Calculated properties

[LDA] polar orthorhombic Hf0.5Zr0.5O2 with both Si substitution (6.25% of cation sites) and uncompensated O-site vacancies (1.56% of O sites), unstressed, a single quasi-random Hf15Zr15Si2O63 supercell, uniform P reversal in which polar and spacer layers trade places (remark: not checked against measurements): switching barrier = 24.6 meV per formula unit, energy of the reversed state relative to the start, with the dopants left in place = 7.5 meV per formula unit, spontaneous polarization (half the charge switched along c) = 42.0 μC/cm²
[rev-vdW-DF2//r2SCAN+rVV10] β-Si3N4 (0001) surface with NH2 and NH densities of 6.0 and 6.0 nm⁻², respectively, reaction N-SiH(NMe2)2* + NH2 → N-SiH(NH2)(NMe2)* + NMe2 (ligand's substitution by a radical; following N-H* + SiH(NMe2)3 → N-SiH(NMe2)2* + HNMe2; the grafted Si is bonded to one NH of the surface), periodic surface cell, 1.50 nm² (remark: not checked against measurements): reaction energy (from the separated reactants to the separated products) = -0.63 eV, reaction energy (from the separated reactants to the adsorbed products, before desorption) = -1.02 eV, desorption energy of the gaseous product = 0.39 eV